Computed values

Within DFT-r2SCAN, tetragonal P42/nmc ZrO2 with Al and Mo substituting 12.5% and 6.25% of the cations, respectively (σ = 0, single SQS configuration, Zr26Al4Mo2O64) (remark: not checked against measurements; the tetragonal cell is distorted, and is tetragonal only on average) is found to have a shortest edge of the pseudocubic cell of 5.045 Å, a middle edge of the pseudocubic cell of 5.066 Å and a longest edge of the pseudocubic cell of 5.250 Å.
Within transition-state theory on ωB97M-V//r2SCAN+rVV10, the reaction O-[C4H12NSi]* + MoO2Cl2 → O-MoOCl2(O[C4H12NSi])* at a full inhibitor layer of bis(dimethylamino)dimethylsilane (bound by SiMe2(NMe2)2 + H* → SiC4H12N* + C2H7N; 1.8 per nm²), less one molecule per cell, on a-Al2O3 with a surface OH coverage of 7.2 per nm² (at a gas pressure of 10 Pa, in a 1.11 nm² simulation cell) (remark: not checked against measurements; an unconfirmed saddle; one patch of a glass that a learned potential made; other bonds change too; the slab has a lower form; with estimated vibrations) is found to have a log10 of the rate constant of the reaction from the adsorbed state in s⁻¹ (400 °C) of 4.0.
Within r2SCAN+rVV10, the reaction Hf(MeCp)2Me(OMe) → C14H19HfO* + H* (by C-H scission, with the H going to the surface's N; Hf(MeCp)2Me(OMe) = methoxo(methyl)bis(methylcyclopentadienyl)hafnium) on pristine TiN(100) (A = 1.16 nm² per cell) is found to have a H-N distance at the transition state (a bond that the reaction forms) of 1.24 Å, a C-H distance at the transition state (a bond that the reaction breaks) of 1.57 Å and a lower bound on the transition state's imaginary frequency of 1177 cm-1.
Sn_6 on clean MgO(100) (lowest total energy among the structures sampled, no cluster-surface reaction) was studied in HSE06+D3(BJ)//r2SCAN+rVV10 (remark: the same calculation in r2SCAN+rVV10 missed its lab check), where its binding energy per atom against free atoms (positive if bound) equals 2.97 eV and its energy to split into adsorbed clusters of 4 and 2 atoms equals 1.49 eV.
the elementary step CHCHC* → C2H2* + C* on NiSi(111) with mixed Ni/Si termination was studied in rev-vdW-DF2 (remark: the surface itself rearranges; a much lower path may exist), where its C-C distance in the transition state (breaking bond) equals 2.10 Å, its magnitude of the transition state's imaginary frequency (rigid slab) equals 357 cm-1, its net Bader charge on the adsorbate in the transition state equals -2.94 e and its zero-point correction to the forward barrier equals -0.09 eV.
TiO2:Al (rutile, 2 Al_Ti + 1 V_O in 8 f.u.) (coherent (101) epitaxy on MoO2, most stable of the configurations tested, P1, ideal rutile setting, single-domain state at 0 K, strain held fixed) was studied in DFT (LDA) (remark: the same calculation in r2SCAN+rVV10 missed its lab check; the cell is polar, so this may be a frozen ferroelectric's response; undoped rutile TiO2 comes out much too soft), where its permittivity between fields of ±1 MV/cm (normal to the film) equals 64.8, its polarization induced by 1 MV/cm (normal to the film, in the stiffer sense) equals 5.57 μC/cm² and its energy density stored at 1 MV/cm (normal to the film, in the stiffer sense) equals 2.72 J/cm³.
An S atom (bonded to C, and to Si of the surface) of intact adsorbed COS on clean Si(100)-p(2×2) with buckled dimers (0.85 nm⁻² coverage) was studied in HSE06 ΔSCF on r2SCAN+rVV10 geometries (remark: its lab check passed, but had no case like this; partly dissociated, with a bond stretched by over 18%), where its core-level S 2p3/2 binding energy (from the vacuum level of the adsorbate-free surface, calibrated to one measured line) equals 166.75 eV.
Within DFT (LDA), rutile TiO2 with 2 Ga for Ti and 1 Mo for Ti in 8 formula units (lowest arrangement found, stress-free, space group Imm2, the ideal rutile cell's axes a ≤ b, single domain at 0 K and fixed strain) (remark: the same calculation in r2SCAN+rVV10 missed its lab check; the cell is polar, so this may be a frozen ferroelectric's response; undoped rutile TiO2 comes out much too soft) is found to have a lowest principal static permittivity of 30.4, a middle principal static permittivity of 65.3 and a highest principal static permittivity of 144.
a free-standing (100) film of 8 cation layers cut from cubic (Fm-3m) ZrO2 (bare, held to its symmetry) was studied in HSE06 on r2SCAN+rVV10 geometries (remark: not checked against measurements; keeps its phase only while its symmetry is held; the k-mesh can miss a band edge), where its electron affinity (from the bulk band edge, mean of both faces) equals 3.69 eV.
Interstitial Co in MoP (P-6m2) was studied in RPBE on r2SCAN geometries (remark: not checked against measurements), where its solution energy (against bulk Co) equals 2.37 eV.
Within PBE0-D3(BJ)//ωB97X-D3(BJ), the gas-phase dissociative ionization e⁻ + Ta(NEt)I3 → TaI3 + NEt⁺ (rearranged) + 2 e⁻ (remark: not checked against measurements; a ground state's spin is unsure) is found to have a thermochemical threshold energy at 0 K of 13.06 eV.
gaseous WEtCl5⁻ (doublet, anion of: pentachloro(ethyl)tungsten) was studied in ωB97X-D3(BJ), where its lowest Hirshfeld spin population on one Cl atom equals 0.02 and its highest Hirshfeld spin population on one Cl atom equals 0.07.
gaseous SbH2(OMe) (name: dihydrido(methoxo)antimony) was studied in ωB97X-D3(BJ), where its zero-point energy equals 1.521 eV, its lowest harmonic wavenumber equals 156 cm-1 and its highest harmonic wavenumber equals 3114 cm-1.
Within ωB97M-V//ωB97X-D3(BJ), gaseous TaOI (name: iodooxotantalum) (remark: a ground state's spin is unsure) is found to have a ground-state spin multiplicity of 3.
the gas-phase reaction PH3 + HF → PH2F + H2 was studied in transition-state theory on ωB97M(2)//PBE0-D3(BJ) (remark: not checked against measurements; the barrier from the reactants' complex may be much higher), where its log10 of the rate per molecule in s⁻¹ under 100 Pa of the co-reactant (200 °C) equals -25.1, its log10 of the rate per molecule in s⁻¹ under 100 Pa of the co-reactant (300 °C) equals -20.0 and its log10 of the rate per molecule in s⁻¹ under 100 Pa of the co-reactant (400 °C) equals -16.4.
The reaction O-H* + PCl3 → O-PCl2* + HCl on SiOCH model surface of methylated a-SiO2 (2.8 Si-CH3/nm², 1.4 OH/nm²) (A = 1.45 nm² per cell) was studied in r2SCAN+rVV10 (remark: one patch of a glass that a learned potential made; the slab may have a lower form), where its Bader charge of the reacting O atom at the transition state equals -1.39 e, its Bader charge of the reacting H atom at the transition state equals 0.64 e, its Bader charge of the reacting P atom at the transition state equals 1.47 e and its Bader charge of the reacting Cl atom at the transition state equals -0.53 e.
Within r2SCAN ΔSCF on HSE06 geometries, the mean line of the regular C atoms inside the 4H-SiC in a stack of SiO2 on (11-20) 4H-SiC (remark: one small model of the interface) is found to have a core-level C 1s binding energy (from the valence band maximum of 4H-SiC, calibrated to one measured line) of 281.83 eV.
Within rev-vdW-DF2 on r2SCAN+rVV10 geometries, the reaction Si-O + H2 → Si-H + H-O of one molecule with one Si-O bond in amorphous SiO2 with one OH group to six Si (modelled as Si36O75H6) (at the bond with the lowest transition state found) (remark: barely checked against measurements; the glass is a bond-switching model; probably about 0.2 eV too low, to judge by coupled cluster on molecules) is found to have an activation barrier (from the molecule's lowest state beside the bond) of 2.16 eV.
the gas-phase dissociative ionization e⁻ + MoCl(CO)2 → Mo(CO)2 + Cl⁺ + 2 e⁻ was studied in B2GP-PLYP-D3(BJ)//ωB97X-D3(BJ) (remark: not checked against measurements; a ground state's spin is unsure), where its thermochemical threshold energy at 0 K equals 17.06 eV.
Within ωB97M-V/SMD//B3LYP-D4 with no outer waters and a literature proton hydration energy, the aqueous equilibrium [TaO(OH)3(H2O)2] + CH3O3S⁻ + H⁺ ⇌ [Ta(CH3O3S)(OH)4(H2O)] + H2O (ligand, in any protonation state: methanesulfonate) (remark: not checked against measurements, and ωB97M-V/SMD's mean absolute error on binding constants is 8.1 log units) is found to have a log10 of the equilibrium constant at 25 °C of 3.5 and a standard Gibbs energy of reaction at 25 °C of -19.9 kJ/mol.
1/2[1-10](111) slip in ZnTe (No. 216) (shuffle-type slip, both in-plane axes shortened by 2%) was studied in LDA on r2SCAN geometries (remark: not checked against measurements), where its unstable stacking fault energy (also relaxed sideways) equals 638 mJ/m².
the cleavage of the Si–N bond of the silicon nitride cluster model Si(NH2)(OH)2-NHSiH3 by HF in aqueous solution (extra explicit waters: 3, etchant: 1 M, mechanism: associative) was studied in ωB97M-V/SMD//B3LYP-D4 (remark: this method missed its lab check; the change with temperature is unreliable; probably overstates the barrier, as another protonated group would leave first; ωB97M-V's Si-N barriers are far below those from measured etch rates), where its Gibbs energy barrier at 80 °C (largest rise from the reactants or any minimum reached first) equals 63.2 kJ/mol and its log10 of the Eyring rate per bond in s⁻¹ (80 °C, 1 mol/L of etchant) equals 3.5.
Within optB88-vdW//rev-vdW-DF2, MoO(C2H5)F3(ads) on Mo(110) (remark: the same calculation in rev-vdW-DF2 missed its lab check; some starts fell apart, so it may be short-lived) is found to have a formation energy (against Mo(s), CH4(g), HF(g), H2O(g) and H2(g)) of -3.53 eV.
A pair made of a Si antisite on the N site and O at an interstitial site in beta-Si3N4 (charge -1, on the N site with 3 Si at 1.73 to 1.74 Å, atom: N with 3 Si at 1.68 to 1.81 Å, 2.5 Å from the defect) was studied in HSE06 ΔSCF on r2SCAN geometries (remark: such values missed their lab check), where its core-level N 1s binding-energy shift (relative to the same site in the perfect crystal) equals -1.19 eV and its core-level N 1s binding-energy shift (relative to the mean over N's sites in the perfect crystal) equals -1.09 eV.